First-principles data

Crystal  Case  Theory  Remark  net per-cycle Ir growth at 100 °C [atoms/nm²]  net per-cycle Ir growth at 200 °C [atoms/nm²]  net per-cycle Ir growth at 300 °C [atoms/nm²]  net per-cycle Ir growth at 400 °C [atoms/nm²]
(MeCp)Ir(CHD)–purge–CH$_3$CH$_2$OH–purge sequence for thermal ALD of Ir on Ir(111)  doses: 10 Pa for 2 s then 100 Pa for 10 s, with 5 s purges, chd: 1,3-cyclohexadiene  a mean-field microkinetic model on optB88-vdW//rev-vdW-DF2 (worse than guessing on published processes)  this model missed its lab check; the model has no sink for the precursor's carbon, so any that stays limits growth; no growth of Ir, with solid C favoured; that may be false, as this functional puts deposition too far uphill  0.00  0.00  0.00  0.00